Calculated properties

When a Ni_Pt center (next to 8 Al and 4 Pt) in MnPt3Al2 in P4/mmm (substitution level 1/12) is calculated with r2SCAN, the electronic DOS in a window of about ±0.4 eV centered on the Fermi energy is 0.319 states/eV per atom, the total spin moment per cell is 0.000 Bohr magnetons and the highest spin magnetic moment among all atomic sites is 4.207 Bohr magnetons.

We ran r²SCAN+SOC on MgScSe2 in R3m and found that its electronic DOS in a window of about ±0.4 eV centered on the Fermi energy is 0.511 states/eV per atom.

We ran SCAN on Al substituting for Si (next to 2 Hf, 5 Si, 2 Ti and 1 Zr) in Hf2ZrTiSi8 in C222 (12.5% Al) and found that its electronic DOS in a window of about ±0.4 eV centered on the Fermi energy is 0.396 states/eV per atom.

We ran HSE06 on Sc4InBiO in P21/m and found that its electronic DOS in a window of about ±0.4 eV centered on the Fermi energy is 0.631 states/eV per atom.

When a Va_Pt^{0} center (site 2 of 5) in TaVPt14 in P4/mmm (cell size N_atoms = 32) is calculated with r²SCAN+D3(BJ), the electronic DOS in a window of about ±0.4 eV centered on the Fermi energy is 0.910 states/eV per atom.

When Ni substituting for Ir in Sr2CaLaIr in P4/mmm (1 in 6) is calculated with PBEsol, the electronic DOS in a window of about ±0.4 eV centered on the Fermi energy is 0.803 states/eV per atom.

We ran PBEsol on TiNb7 in I4/mmm and found that its electronic DOS in a window of about ±0.4 eV centered on the Fermi energy is 1.483 states/eV per atom.

We ran SCAN on Ru5Ni3 in P-6m2 and found that its electronic DOS in a window of about ±0.4 eV centered on the Fermi energy is 1.113 states/eV per atom.

We ran PBEsol on a Be_Cu center in L12 PtCu3 (substitution level 1/24) and found that its electronic DOS in a window of about ±0.4 eV centered on the Fermi energy is 0.412 states/eV per atom.

We ran PBEsol on a Rh_Y^{0} center in YScRhNi in F-43m (cell size N_atoms = 32) and found that its electronic DOS in a window of about ±0.4 eV centered on the Fermi energy is 0.635 states/eV per atom.

We ran HSE06 on a Zr_Ti center in TiCoAs in Pnma (substitution level 1/8) and found that its electronic DOS in a window of about ±0.4 eV centered on the Fermi energy is 0.251 states/eV per atom.

We ran rev-vdW-DF2 on FeSeF in P3m1 and found that its electronic DOS in a window of about ±0.4 eV centered on the Fermi energy is 0.944 states/eV per atom, its spin polarization near EF is -32.76 % and its highest spin magnetic moment among all atomic sites is 2.761 Bohr magnetons.

When a neutral W-on-Al antisite (next to 6 Al and 6 Ti) in Ti4WAl2C3 in R3m (40-atom cell) is calculated with HSE06, the electronic DOS in a window of about ±0.4 eV centered on the Fermi energy is 0.296 states/eV per atom.

We ran HISS on a Ga_Ti^{0} center in Ti3Ga in Pm-3n (cell size N_atoms = 32) and found that its electronic DOS in a window of about ±0.4 eV centered on the Fermi energy is 0.786 states/eV per atom.

We ran r2SCAN on a H_i^{0} center in Ti4Nb3Pt2 in P-3m1 (cell size N_atoms = 36) and found that its electronic DOS in a window of about ±0.4 eV centered on the Fermi energy is 0.636 states/eV per atom.

We ran HSEsol on Ta4Ir4Al7Pb in Fmm2 (closely spaced dopants) and found that its electronic DOS in a window of about ±0.4 eV centered on the Fermi energy is 0.253 states/eV per atom.

When a neutral Ni vacancy (8-fold site) in Ni2Zn3Sn2 in P63/mmc (42-atom cell) is calculated with r²SCAN+rVV10, the electronic DOS in a window of about ±0.4 eV centered on the Fermi energy is 0.289 states/eV per atom.

When Hf2Mo3Si in P63/mmc is calculated with HISS, the electronic DOS in a window of about ±0.4 eV centered on the Fermi energy is 0.566 states/eV per atom.

When a Na_Zr center in Ti4Zr2C5 in C2/m (substitution level 1/6) is calculated with HSE06, the electronic DOS in a window of about ±0.4 eV centered on the Fermi energy is 0.275 states/eV per atom.

We ran HISS on a Mn_Au^{0} center (site 3 of 3) in MnAu3 in Fmmm (cell size N_atoms = 32) and found that its electronic DOS in a window of about ±0.4 eV centered on the Fermi energy is 0.216 states/eV per atom, its spin polarization near EF is -9.92 %, its total spin moment per cell is 4.468 Bohr magnetons and its highest spin magnetic moment among all atomic sites is 4.648 Bohr magnetons.

We ran r²SCAN+D3(BJ)-ATM on a neutral Nb-on-Ti antisite (site 3 of 3) in Zr2Ti3NbN6 in P3m1 (48-atom cell) (remark: doubtful: the cells may differ in a second way, such as a distortion that only some of them made, so their differences needn't come from the stated change) and found that its electronic DOS in a window of about ±0.4 eV centered on the Fermi energy is 0.372 states/eV per atom.

We ran r2SCAN on VCo5Zn2 in I4/mmm and found that its electronic DOS in a window of about ±0.4 eV centered on the Fermi energy is 0.972 states/eV per atom.

When a Sb_Te^{0} center (3-fold site) in BiSb2Te4 in R-3m (cell size N_atoms = 28) is calculated with vdW-DF2 (remark: doubtful), the electronic DOS in a window of about ±0.4 eV centered on the Fermi energy is 0.397 states/eV per atom.

When a Rh_Co center in B2 CoAl in Pm-3m (substitution level 1/16) is calculated with LDA, the electronic DOS in a window of about ±0.4 eV centered on the Fermi energy is 0.474 states/eV per atom.

When a Mn_Sc^{0} center in Sc2MnPt9 in P4/mmm (cell size N_atoms = 24) is calculated with PBEsol, the electronic DOS in a window of about ±0.4 eV centered on the Fermi energy is 0.738 states/eV per atom, the spin polarization near EF is 23.78 %, the total spin moment per cell is 11.87 Bohr magnetons and the highest spin magnetic moment among all atomic sites is 3.788 Bohr magnetons.

When Zr substituting for Hf in Hf2PdCu in P4/mmm (1 in 16) is calculated with r2SCAN, the electronic DOS in a window of about ±0.4 eV centered on the Fermi energy is 0.866 states/eV per atom.

We ran HSE06 on a Fe_Cr center in V3Cr2 in I4/mmm (substitution level 1/10) and found that its electronic DOS in a window of about ±0.4 eV centered on the Fermi energy is 0.832 states/eV per atom.

We ran MS-B86bl on Co3CuS8 in R-3 and found that its electronic DOS in a window of about ±0.4 eV centered on the Fermi energy is 0.563 states/eV per atom.

We ran r2SCAN on a Va_Ta^{0} center in Ta2MoCo9 in P-3m1 (cell size N_atoms = 36) (remark: doubtful: the average over energy may be far from the value at the Fermi level itself, and can even change the other way) and found that its electronic DOS in a window of about ±0.4 eV centered on the Fermi energy is 0.997 states/eV per atom.

We ran HSEsol on Zn substituting for Si in HfWSi in Pnma (1 in 8) and found that its electronic DOS in a window of about ±0.4 eV centered on the Fermi energy is 0.246 states/eV per atom.

When Y3Pt2Au3 in P31m is calculated with rVV10, the electronic DOS in a window of about ±0.4 eV centered on the Fermi energy is 0.566 states/eV per atom.

We ran HSE06 on a Va_Pt^{0} center in Ir3PtAl4 in P4/mmm (cell size N_atoms = 32) and found that its electronic DOS in a window of about ±0.4 eV centered on the Fermi energy is 0.148 states/eV per atom.